Computed values

* ordered InP0.2Sb0.8 in R3m: PET-OMAD-S (machine-learned potential) bulk modulus 44 GPa
* CdSn3O4, sheet: DFT-PBE lattice constant a 4.249 Å, lattice constant b 7.425 Å, mean distance to the nearest neighbour 2.196 Å, height between the outermost atoms 2.299 Å
* Hf2O6Zr in P-3m1, 10 GPa: DFT-r2SCAN calculated band gap 4.16 eV
* CuF8Na4Pd in P-1, +1.6% (100) biaxial strain, out-of-plane dimension fixed: DFT-r2SCAN net magnetic moment 0.07 μB/atom
* GeMg2N4Si in Pc, under biaxial strain of +0.75% in the (010) plane: PBE+D3 volume 11.6 Å³/atom
* Pb6S5Se in P-3m1, under biaxial strain of +4.5% in the (0001) plane: DFT-r2SCAN mean electron effective mass 0.19 m_e
* MgGeZn2O4 in P3m1: MACE-MPA-0 (machine-learned potential) volume 13.4 Å³/atom
* CaO6SrTiZr in I-4, uniaxially strained by +2% along [100], zero transverse strain: DFT-PBEsol calculated smallest direct gap 2.829 eV